(0 1 0) tantalum(V) oxide surface [Cmmm, No. 65], 19.7 Å film
functional: PBE
surface formation energy: 0.61 J/m2

(1 0 0) D022 Ni3V surface [I4/mmm, No. 139], 3.5 Å film
functional: r2SCAN
remark: doubtful: it includes the strain energy of another functional's geometry
surface formation energy: 2.88 J/m2

(11-20) Zn2CdS2Se surface [P3m1, No. 156], 7.9 Å film
functional: r2SCAN
surface formation energy: 0.34 J/m2

(1 0 0) AlGa4P5 surface [Imm2, No. 44], 5.8 Å film
functional: revPBE
remark: doubtful: it includes the strain energy of another functional's geometry
surface formation energy: 0.73 J/m2

(0 0 1) Ti3Hf2N5 surface [Immm, No. 71], 22.9 Å film
functional: PBE
remark: doubtful: it includes the strain energy of another functional's geometry
surface formation energy: 2.88 J/m2

(1 1 1) elemental tin surface [Fm-3m, No. 225], 13.7 Å film
functional: PET-OMAD-S (machine-learned potential)
surface formation energy: 0.37 J/m2
measured: Sn (I41/amd): mean surface energy = 0.685 J/m² (in Sn vapour, wire stretching)

(0 0 1) germanium oxide surface [P4_32_12, No. 96], 9.1 Å film
functional: PBE
surface formation energy: 1.41 J/m2

(0 1 0) chromium diantimonide surface [Pnnm, No. 58], 10.3 Å film
functional: PBEsol
remark: not the ground state
surface formation energy: 1.04 J/m2

(0001) TlMo3Te3 surface [P6_3/m, No. 176], 6.9 Å film
functional: PBE
surface formation energy: 0.70 J/m2

WN [P63mc], (10-10) surface, 10.1 Å film
functional: rSCAN
remark: doubtful: it includes the strain energy of another functional's geometry
surface formation energy: 1.27 J/m2

(1 0 0) Co3PtPd2O6 surface [C2/m, No. 12], 14.7 Å film
functional: PBEsol
surface formation energy: 1.81 J/m2

(1 1 0) ZnMn surface [Pm-3m, No. 221], 4.2 Å film
functional: LDA
remark: doubtful: it includes the strain energy of another functional's geometry
surface formation energy: 2.07 J/m2